amorphous Hf2Si2O5N2, reaction Hf-N + HF → Hf-F + H-N of one molecule with one Hf-N bond, at one 2.33 Å bond picked for a low transition state, with the attacked Hf bonded to 3 N and 2 O, and the leaving N to 2 Si and 2 Hf at angles of 85°, 87° and 141° to the bond, in the product by r²SCAN+rVV10 (remark: a learned potential made the glass; other bonds change too; the molecule falls apart with no barrier; the attacked bond doesn't fully break) → distance from the attacked Hf to the leaving N 2.51 Å, distance from the attacked Hf to the molecule's F 2.19 Å, distance from the molecule's F to the transferred H 1.71 Å, distance from the leaving N to the transferred H 1.03 Å